When Si_i in orthorhombic Cd2GeAs4 (Pnma, orthorhombic) is calculated with r2SCAN, against HSE06's band edges, the defect's donor level, below the conduction-band bottom is 0.65 eV and the defect's deepest level, from the nearer band edge is 0.01 eV.